r2SCAN+rVV10 gives an F atom (bonded to B; accepting an H bond from O; one of 3 alike) of intact adsorbed BF3 on amorphous Al2O3 bearing 7.2 OH groups per square nanometer (areal coverage of 0.90 per square nanometer) (remark: one small patch, and a learned potential made the glass; the surface is metastable, as it has a lower form; a bond of the surface opens) a bonded F–B distance of 1.38 angstrom, an acceptor···H separation in the H bond accepted from O–H of 2.03 angstrom and a Δz above the uppermost heavy atom of the adsorbate-free surface of 0.3 angstrom.

r2SCAN+rVV10 predicts that an F atom (in BF2; bonded to B; one of 2 alike) of reacted BF3 (split into CH3BF2 (with CH3 from the slab, with no bond to the surface) and F (on Si)) on CH3-functionalized a-SiO2 with 4.1 Si-CH3 sites per nm² (areal coverage of 0.69 per square nanometer) (remark: one small patch, and a learned potential made the glass; other products may be lower) has a bonded F–B distance of 1.33 angstrom and a Δz above the uppermost heavy atom of the adsorbate-free surface of -1.5 angstrom.